[r2SCAN+rVV10 shifted to the HSE06 gap] In2LiS3I [No. 8]: refractive index at 589 nm for light polarized along b = 2.35, refractive index at 589 nm for light polarized almost perpendicular to the bc plane = 2.37, principal refractive index at 589 nm (axis inclined 4° to c) = 2.40
[r2SCAN+rVV10 shifted to the HSE06 gap] scandium trichloride (ScCl3) [No. 148]: no(589 nm) = 1.90, refractive index nc at 589 nm = 1.85
[r2SCAN+U shifted to the HSE06 gap] LiAlVF6 [P-31c]: no(589 nm) = 1.46, refractive index nc at 589 nm = 1.44
[r2SCAN+U shifted to the HSE06 gap] PuVO3 [P-1]: principal refractive index at 589 nm approximately along b* = 2.44, index of refraction at 589 nm along a principal axis tilted 25° from a = 2.57, principal refractive index at 589 nm (axis inclined 25° to c) = 2.89
[r2SCAN shifted to the HSE06 gap] K2Ti(IO3)6 [R-3]: no(589 nm) = 2.09, refractive index nc at 589 nm = 2.13
[r2SCAN+rVV10 shifted to the HSE06 gap] ZrSc2Cs2Te6 [No. 12]: refractive index at 589 nm normal to the ab plane = 2.98, refractive index at 589 nm for light polarized along b = 3.53, na(589 nm) = 3.60
[r2SCAN+rVV10 shifted to the HSE06 gap] Tl2Y2TiS6 [C2/m]: refractive index along a* (λ = 589 nm) = 3.00, refractive index at 589 nm for light polarized along b = 3.25, refractive index nc at 589 nm = 3.46
[r2SCAN shifted to the HSE06 gap] Ac4O2S3F2 [P-3m1]: no(589 nm) = 2.17, refractive index nc at 589 nm = 2.20